DFT results

We ran DFT-PBE on willemite-II Si3N4 (space group I-43d, cubic) and found that its ρ is 3.412 g cm⁻³, its average nearest-neighbour interatomic distance is 1.756 Å, its unit-cell parameter a is 6.488 Å and its closest interatomic contact involving silicon is 1.756 Å. As measured, Si3N4 (amorphous) has a density of 3.1 g/cm³ (298 K).

When TiTaSi2 (titanium tantalum silicide) (space group P-6m2, hexagonal) (+1.2% [001] uniaxial strain) is calculated with DFT-PBE, the near-Fermi-level density of states (DOS, window half-width ≈ 0.2 eV) is 0.473 states/eV per atom and the average Fermi velocity is 6.034 10⁵ m/s.

When AlBP2 (space group P-3m1, trigonal) (at a pressure of 8 GPa) is calculated with DFT (LDA), the near-Fermi-level density of states (DOS, window half-width ≈ 0.2 eV) is 0.279 states/eV per atom.

We ran DFT-PBE on NbWCr2N2 (space group P4mm) and found that its ρ is 10.30 g cm⁻³ and its average nearest-neighbour interatomic distance is 2.064 Å.

We ran PET-OMAD-S (machine-learned potential) on Ag3Cu3Sn2 (space group Pmm2) (remark: without LO-TO splitting) and found that its highest Γ-point phonon frequency is 189 cm⁻¹.

We ran SevenNet-l3i5 (machine-learned potential) on Fe3Co5 intermetallic (space group Amm2, orthorhombic) and found that its incompressibility is 185 GPa.

When MoReSe4 (space group P-6m2) is calculated with DFT (LDA), the near-Fermi-level density of states (DOS, window half-width ≈ 0.2 eV) is 0.558 states/eV per atom.

When PbBi2Te4 (lead bismuth telluride) (space group I-4m2, tetragonal) is calculated with PET-OMAD-S+D3(BJ) (machine-learned potential), the average volume per atom is 33.3 A^3/atom.